First-principles data

Q: What does DFT-HSE06 give for hexagonal cerium(III) phosphate?
A: The calculated E_gap is 4.70 eV.

Q: What does r²SCAN+rVV10 give for a (010) slab of orthorhombic Cd1 Mg2 S4 Zn1 in Pmn2_1?
A: The γ_surf is 0.58 J/m2.

Q: What does DFT-r2SCAN give for a (121) slab of orthorhombic calcium hafnate in Pnma?
A: The γ_surf is 1.48 J/m2.

Q: What does r²SCAN+rVV10 give for monoclinic Ag7 S1 Te3 in Cm?
A: The magnetic moment per atom is 0.00 μB/atom.

Q: What does r²SCAN+rVV10, for the best-conducting or the mean polarisation give for monoclinic Ge1 Sc5 Te4 in C2/m (remark: above a zero of ε1 at 1.23 eV that is too damped to count)?
A: The energy of the first plasmon for the polarisation of highest conductivity or averaged over polarisations is 16.65 eV.

Task: estimate the DFT-r2SCAN result for fluorcaphite (SrCa4(PO4)3F).
Answer: magnetic moment per atom 0.00 μB/atom

Q: What does DFT-r2SCAN give for orthorhombic Pm2 Se3 in Pnma?
A: The ΔH_f is -2.21 eV per atom.

Q: What does r²SCAN+rVV10 give for tetragonal La1 Se4 Tb2 in I-42d?
A: The atomic volume is 24.4 Å³ per atom.

Q: What does r²SCAN+U give for ordered inverse spinel manganese orthotitanate?
A: The r2SCAN+U BTE phonon MFP at 50% thermal conductivity accumulation at room temperature is 92.6 nm and the relative weight of four-phonon (4ph) interactions in the overall scattering of heat-conducting phonons at room temperature from r2SCAN+U is 6.06 %.

Task: estimate the DFT-r2SCAN result for a (110) slab of monoclinic As3 Cd2 Ge2 P1 in C2.
Answer: γ_surf 0.70 J/m2

Q: What does r²SCAN+rVV10 give for a (010) slab of orthorhombic C2 Ga1 V5 in Immm?
A: The work function Φ is 3.74 eV.

Task: estimate the r²SCAN+rVV10 result for hexagonal ordered Ga0.5Al0.5Se in P-6m2.
Answer: modulus of rigidity (G) 19 GPa and E-modulus 48 GPa